Calculated properties

Q: What does r²SCAN-D4//ωB97X-D3(BJ) give for the gas-phase ion-pair formation e⁻ + MoCpH(CO)3 → MoCpH(CO)2⁻ + CO⁺ + e⁻ (remark: not checked against measurements)?
A: The thermochemical threshold at 0 K is 14.30 eV.

Q: What does LDA on r²SCAN+rVV10 geometries give for a free-standing (110) film of 4 cation layers cut from rutile (P42/mnm) SnO2 (2×1 cell, with 1 NH3 taken up on each face per 43 Å² cell) (remark: not checked against measurements)?
A: The surface energy per unit area (mean of both faces, relative to the crystal and free NH3 at 0 K) is 0.6 J m⁻², the formation energy from bulk rutile (P42/mnm) and free NH3 molecules at 0 K is 199.7 meV per cation and the E_ads per NH3 on the clean slab (negative if exothermic) is -2.013 eV.

Q: What does r2SCAN meta-GGA give for SiC [P63mc] (4H polytype, in compression along [10-10], other stresses relaxed)?
A: The Si-C bond length (most elongated or least shortened bond) under a compressive strain of 18% is 1.874 Å, the Si-C bond length (most elongated or least shortened bond) under a compressive strain of 19% is 1.881 Å and the Si-C bond length (most elongated or least shortened bond) under a compressive strain of 20% is 1.889 Å.

Q: What does r²SCAN+rVV10 give for a vacuum-separated Hf0.5Zr0.5O2 (011) slab containing 8 cation planes and constructed from the non-centrosymmetric orthorhombic structure (space group Pca2_1) (polar axis c, Hf and Zr in alternate planes, with 2 × (F⁻ added on the positive face and O replaced by F on the negative face) per 37 Å² cell, faces named by its polarization as cut) (remark: not checked against measurements; the film left that phase as it relaxed, and what it became depends on the search; the k-mesh can miss a band edge)?
A: The ionisation energy E_I on the P+ side is 6.14 eV, the ionization energy of the negative polar surface is 6.14 eV, the electron affinity (EA) on the face with positive polarisation charge is 1.87 eV, the electron affinity of the negative polar surface is 1.87 eV and the calculated band gap E_g (counting any surface states) is 4.3 eV.

Q: What does rev-vdW-DF2 give for the dissociation of Al(CH3CH(CH2)CH3)Cl2* into AlCl2* and CH3CH(CH2)CH3* on Al-terminated Al3Ta(110)?
A: The Al-C bond length in the transition state (breaking bond) is 2.70 Å, the magnitude of the TS imaginary frequency with the slab atoms held fixed is 82 1/cm, the net Bader charge on the adsorbate in the activated complex is -1.10 e and the zero-point vibrational energy correction to the forward reaction barrier is 0.00 eV.

Q: What does ωB97M-V/SMD//B3LYP-D4 give for Si–Sn bond cleavage in SiF3-SnH3 (a cluster model of SiGeSn) by HF in aqueous solution (3 additional explicit H₂O, etchant at 1 mol L⁻¹, associative reaction path) (remark: this method missed its lab check; no saddle was found, so a constrained structure stands in for it)?
A: The G(TS3) − ΣG(isolated reactants) for Si–O bond making with H transfer at 25 °C is 50.3 kJ mol⁻¹.

Q: What does HSE06 on r²SCAN geometries give for an In atom (bonded to 6 O; 3.38 Å from the defect) at an O vacancy (charge +2; the missing O was bonded to 2 In and 1 Ga; nearest metals Ga at 1.8 Å, In at 2.5 Å, In at 2.6 Å, In at 2.9 Å and In at 3.4 Å) in amorphous oxide of In and Ga in the atomic ratio 2:1 (remark: such values missed their lab check, which had only other elements; a learned potential made the glass; includes a lasting rearrangement of the glass)?
A: The quadrupole coupling constant C_Q of ¹¹⁵In is 181 MHz.

Task: estimate the GGA-PBEsol result for the band of the antisymmetric Si-Cl stretch of Cl bonded to Si (one mode per cell) at the reacting site after the step SiH2Cl2(g) → SiHCl2* + H* (at neighbouring atoms of two dimers in one row (bare Ge and bare Ge)) on clean Si(001)-2×1 (2.4 nm² cell) (remark: not checked against measurements; the product may have lower forms).
Answer: integrated IR absorption intensity per cell, polarised along the surface normal 11 km/mol

Task: estimate the LAK on r²SCAN geometries result for an In atom (bonded to 5 O at 2.06 to 2.20 Å) in am-InGaZnO4 (quenched, defect-free, sample ID 5) (remark: such values missed their lab check, which had only other elements; a learned potential made the glass; the sign means little, as η is near 1).
Answer: quadrupole coupling constant C_Q of ¹¹⁵In -75 MHz

Q: What does transition-state theory on RPBE//r²SCAN+rVV10 give for the reaction SiCl4(g) → SiCl3* + Cl* (dissociative adsorption) at two bonded surface atoms (bare Ge and bare Ge) on otherwise H-covered Ge(110) (1.36 nm² cell) (remark: r2SCAN+rVV10 missed its lab check on barriers)?
A: The decadic logarithm of the rate per available site in 1/s, from the gas phase over the barrier, at 1 Torr and 300 °C is -9.4, the decadic logarithm of the rate per available site in 1/s, from the gas phase over the barrier, at 1 Torr and 400 °C is -7.8 and the decadic logarithm of the rate per available site in 1/s, from the gas phase over the barrier, at 1 Torr and 500 °C is -6.6.

Q: What does ωB97X-D3(BJ) give for gaseous GeH (name: germylidyne radical)?
A: The interatomic distance d(Ge-H) is 1.594 Å.

Task: estimate the ωB97M(2)//PBE0-D3(BJ) result for the gas-phase reaction [MoF4]2 → 2 MoF4 (remark: not checked against measurements; a ground state's spin is unsure).
Answer: dissociation enthalpy at 298 K 103.2 kJ mol⁻¹

Task: estimate the HSE06 on r²SCAN geometries result for Mo interstitial in a-In2O3 (charge q = +6, E_F − E_VBM = E_g/2, mean of the per-cell minimum-energy sites) (remark: not checked against measurements; a learned potential made the glass).
Answer: incorporation energy relative to an isolated Mo atom -13.35 eV

Q: What does r2SCAN meta-GGA give for boron at the coincidence-lattice interface of iridium (111) with the (0001) face of β-phase Si3N4 (solute at an Ir site, 0.2 Å from the interface plane, 1.60 nm² of interface per solute atom, matching 25:3 surface unit cells, rotated 30°, Si3N4 at 3.2% and 3.2% strain) (remark: not checked against measurements; an idealized interface, with no sites tried inside the Si3N4; the solute relaxes over 1 Å off that site)?
A: The ΔE_seg from a bulk Ir interstitial site (negative = attractive) is -1.43 eV.

Q: What does transition-state theory on rev-vdW-DF2//r²SCAN+rVV10 give for the reaction O-H* + MoO2Cl2 → O-MoO2Cl* + HCl at a full inhibitor layer of butyl(dimethylamino)dimethylsilane (bound by SiMe2(nBu)(NMe2) + H* → SiC6H15* + C2H7N; 2.7 per nm²), less one molecule per cell, on amorphous Al2O3 with 7.2 OH per nm² (1.11 nm² cell, gas at 10 Pa) (remark: not checked against measurements; one patch of a glass that a learned potential made; the reference layer relaxed to a lower form; the slab has a lower form; with estimated vibrations)?
A: The lg(r_net / s⁻¹) per site, competing pathways excluded, T = 250 °C is -2.0, the lg(r_net / s⁻¹) per site, competing pathways excluded, T = 400 °C is -1.8 and the lg(r_net / s⁻¹) per site, competing pathways excluded, T = 550 °C is -1.7.

Task: estimate the vdW-DF2 result for BuSH adsorbed on bare Co(0001) (adsorbed without dissociation, 1.19/nm²) (remark: at best metastable, as a reacted form is lower in r2SCAN+rVV10).
Answer: closest bonding distance of adsorbate S to surface Co 2.40 Å